According to DFT-PBEsol, the (100) surface of MgCd2Se3 (space group C2/m) (11.8 Å film) has a surface energy of 0.63 J/m².
According to DFT-r2SCAN, the tetragonal Al3Zr5(101) surface (space group I4/mcm) (t_film = 7.2 Å) has a surface energy of 1.79 J/m².
At the PET-MAD-S 1.6 (machine-learned potential) level, the tetragonal Zn5Cu4Rh(101) surface (space group P4/mmm) (t_film = 5.8 Å) shows a surface energy of 1.73 J/m².
According to DFT-HSE06, the rhombohedral AlAuSr2(11-20) surface (space group R3m) (t_film = 4.5 Å) (remark: doubtful: it includes the strain energy of another functional's geometry) has a surface energy of 0.60 J/m².
At the DFT-r2SCAN level, the trigonal Cu2Ni(10-10) surface (space group P-3m1) (t_film = 10.8 Å) shows a surface energy of 2.09 J/m².
At the DFT-PBEsol level, the monoclinic CsI4(001) surface (space group P2_1/c) (t_film = 20.4 Å) shows a surface energy of 0.07 J/m².
At the r²SCAN+SOC level, the tetragonal ZnIr5Nb4(101) surface (space group P4/mmm) (t_film = 8.5 Å) (remark: doubtful: it includes the strain energy of another functional's geometry) shows a surface energy of 2.82 J/m².
At the r²SCAN+rVV10 level, the orthorhombic AlGaZn2Ca(100) surface (space group Imm2) (t_film = 8.1 Å) (remark: doubtful: it includes the strain energy of another functional's geometry) shows a surface energy of 1.27 J/m².
At the mBEEF level, the (001) surface of Ti6CN2 (space group P42/mnm) (13.7 Å film) (remark: doubtful: it includes the strain energy of another functional's geometry) shows a surface energy of 2.66 J/m².
According to DFT-HSE06, the (100) surface of UCuAs2 (space group P4/nmm) (7.8 Å film) (remark: doubtful: it includes the strain energy of another functional's geometry) has a surface energy of 1.21 J/m².
At the HISS level, the orthorhombic Ga6CuPd5(010) surface (space group Cmmm) (t_film = 6.5 Å) (remark: doubtful: it includes the strain energy of another functional's geometry) shows a surface energy of 0.97 J/m².
According to DFT-r2SCAN, the trigonal Cu2LaSrAs2(11-20) surface (space group P-3m1) (t_film = 4.2 Å) has a surface energy of 1.08 J/m².